DFT results

| Compound | Case | Functional | Remark | Distance from the film's outermost cations to the electrode's first plane [Å] | Buckling of the electrode's first plane [Å] | Bader charge of the nearer half of the electrode [e/nm²] | Mean Bader charge of the film's outermost O [e] | Greatest height of the film's O beyond its outermost cations [Å] |
|---|---|---|---|---|---|---|---|---|
| ferroelectric Pca2_1 HfO2(001) film sandwiched between Al(111) electrodes under short-circuit conditions | 8 cation planes thick, fcc Al strained to fit the film, abrupt single-domain model, polarization counted from cubic fluorite, at the interface that the polarization points toward | r2SCAN+rVV10 | not checked against measurements; the electrode is strained by up to 7.3% | 2.44 | 0.20 | 1.47 | -1.46 | 0.46 |
| FE BaTiO3 (tetragonal, P4mm, (001) orientation) between the Ir-terminated faces of two IrAl(001) electrodes shorted together | 17 cation planes thick, ending in BaO, CsCl-type IrAl strained to fit the film, abrupt single-domain model, at the interface that the polarization points away from | r2SCAN+rVV10 | not checked against measurements; the electrode is strained by up to 6.2% | 2.69 | 0.23 | 0.80 | -1.18 | 0.52 |
| a shorted capacitor of tetragonal (P4mm) BaTiO3 (001) between LaO-ended LaNiO3(001) electrodes | 17 cation planes thick, ending in TiO2, cubic perovskite LaNiO3 strained to fit the film, abrupt single-domain model, at the interface that the polarization points away from | r2SCAN+rVV10 | not checked against measurements | 1.97 | 0.14 | 1.54 | -1.31 | 0.10 |
| tetragonal PbTiO3(001) thin film (space group P4mm) with silver (001) top and bottom electrodes shorted together | 17 cation planes thick, ending in TiO2, fcc Ag strained to fit the film, abrupt single-domain model, at the interface that the polarization points away from | r2SCAN+rVV10 | not checked against measurements; the electrode is strained by up to 5.0% | 2.57 | 0.00 | 2.01 | -1.19 | 0.29 |